Simulation summary

zirconium cobalt nickel germanide (ZrCo3Ni3Ge6) (space group P31m), neutral vacant Ni site, 39 atoms per supercell | r2SCAN+rVV10 | DOS within ~0.4 eV of E_F 0.567 states/eV per atom
Zr-Zn compound ZrZn3 (space group P6_3/mmc) | hybrid DFT (HSE06) | DOS within ~0.4 eV of E_F 0.322 states/eV per atom
titanium tin platinum selenide (TiSnPt2Se8) (space group P-1), Sb-on-Pt substitution, 1 out of 4 | MS-B86bl | DOS within ~0.4 eV of E_F 0.242 states/eV per atom
V3W5 (space group Im-3m), Nb substituting for V, 1 in 12 | r2SCAN+SOC | DOS within ~0.4 eV of E_F 0.601 states/eV per atom
Ca-Pd-In compound CaPdIn5 (space group P4/mmm), Sn-on-In substitution (11-fold site), 1 out of 20 | DFT (r2SCAN) | DOS within ~0.4 eV of E_F 0.359 states/eV per atom
Ba6O5F (space group C2/m) | DFT-PBEsol | DOS within ~0.4 eV of E_F 0.180 states/eV per atom | Voigt–Reuss–Hill shear modulus 35.04 GPa | polycrystalline Young's modulus (Hill) 90.55 GPa | ν_H 0.292 | longitudinal acoustic velocity (polycrystalline average) 4.383 km s⁻¹ | transverse elastic wave velocity in the polycrystal 2.375 km s⁻¹
scandium zirconium selenide (ScZr4Se8) (space group R-3m), neutral interstitial Ar atom, 26 atoms per supercell | DFT-PBEsol | DOS within ~0.4 eV of E_F 0.394 states/eV per atom
ScVF6 (space group Fm-3m) | WC | DOS within ~0.4 eV of E_F 0.491 states/eV per atom | degree of spin polarisation around E_F 100 % | highest spin magnetic moment among all atomic sites 1.805 Bohr magnetons